DFT results

B2GP-PLYP-D3(BJ)//ωB97X-D3(BJ) gives the gas-phase dissociative electron attachment e⁻ + HfCl3(OSiMe3) → HfCl3 + OSiMe3⁻ (remark: not checked against measurements) a thermochemical threshold energy at 0 K of 3.40 eV.
ωB97M-V//ωB97X-D3(BJ) predicts that the gas-phase ion-pair formation e⁻ + SiCpH → SiCp⁺ + H⁻ + e⁻ (remark: not checked against measurements) has a thermochemical threshold energy at 0 K of 7.16 eV.
B2GP-PLYP-D3(BJ)//ωB97X-D3(BJ) predicts that the gas-phase dissociative electron attachment e⁻ + tBuI → tBu⁻ + I (parent molecule: tert-butyl iodide) (remark: not checked against measurements) has a thermochemical threshold energy at 0 K of 2.40 eV.
ωB97M-V//ωB97X-D3(BJ) predicts that the gas-phase ion-pair formation e⁻ + Ti(NHMe)(OMe)3 → Ti(NHMe)(OMe)2⁺ + OCH3⁻ + e⁻ (remark: not checked against measurements) has a thermochemical threshold energy at 0 K of 8.87 eV.
ωB97M-V//ωB97X-D3(BJ) predicts that the gas-phase dissociative ionization e⁻ + AuMe(CNMe) → Au(CNMe) + CH3⁺ + 2 e⁻ (CNMe: methyl isocyanide) (remark: not checked against measurements) has a thermochemical threshold energy at 0 K of 13.22 eV.
r²SCAN-D4//ωB97X-D3(BJ) predicts that the gas-phase electron-impact dissociative ionization SnFBr₂ + e⁻ → Br⁺ + SnFBr + 2e⁻ (remark: not checked against measurements) has a thermochemical threshold energy at 0 K of 13.32 eV.
ωB97M-V//ωB97X-D3(BJ) gives e + SiFClI → F + SiClI+ + 2e (dissociative ionization, gas phase) (remark: not checked against measurements) a thermochemical threshold energy at 0 K of 13.67 eV.
r²SCAN-D4//ωB97X-D3(BJ) predicts that the dissociative attachment process e + SiHCl₃ → H + SiCl₃⁻ in the gas phase (remark: not checked against measurements) has a thermochemical threshold energy at 0 K of 0.99 eV.
B2GP-PLYP-D3(BJ)//ωB97X-D3(BJ) gives the dipolar dissociation (DD) channel e⁻ + HfCl(OH) → [OH]⁻ + [HfCl]⁺ + e⁻ (gas phase) (remark: not checked against measurements; the spin-orbit correction may lower a closed shell slightly too much) a thermochemical threshold energy at 0 K of 11.07 eV.
B2GP-PLYP-D3(BJ)//ωB97X-D3(BJ) gives the dissociative attachment process e + CF₃CHF → F + C₂HF₃⁻ in the gas phase (parent molecule: 1,2,2,2-tetrafluoroethyl radical) (remark: not checked against measurements) a thermochemical threshold energy at 0 K of 3.49 eV.
CCSD(T)//ωB97X-D3(BJ) gives the gas-phase dissociative ionization e⁻ + InHEt2 → InEt2 + H⁺ + 2 e⁻ (remark: not checked against measurements) a thermochemical threshold energy at 0 K of 16.59 eV.
B2GP-PLYP-D3(BJ)//ωB97X-D3(BJ) predicts that the gas-phase dissociative electron attachment e⁻ + ScCl2(OMe) → ScCl2 + OCH3⁻ (remark: not checked against measurements) has a thermochemical threshold energy at 0 K of 3.80 eV.
B2GP-PLYP-D3(BJ)//ωB97X-D3(BJ) gives the gas-phase dissociative ionization e⁻ + GaMe2(OH) → GaMe(OH)⁺ + CH3 + 2 e⁻ (remark: not checked against measurements) a thermochemical threshold energy at 0 K of 9.81 eV.
CCSD(T)//ωB97X-D3(BJ) predicts that the gas-phase DEA reaction WSF₂ + e⁻ → WSF + F⁻ (remark: not checked against measurements) has a thermochemical threshold energy at 0 K of 2.71 eV.
CCSD(T)//ωB97X-D3(BJ) gives the gas-phase electron-impact dissociative ionization RuO₂I₂ + e⁻ → I⁺ + RuO₂I + 2e⁻ (remark: not checked against measurements; some of this molecule's thresholds have a large triples correction; includes a large, rough spin-orbit shift) a thermochemical threshold energy at 0 K of 11.83 eV.
ωB97M-V//ωB97X-D3(BJ) gives the gas-phase ion-pair formation e⁻ + AlMe3(thf) → AlMe3⁻ + THF⁺ + e⁻ (thf: tetrahydrofuran) (remark: not checked against measurements) a thermochemical threshold energy at 0 K of 10.39 eV.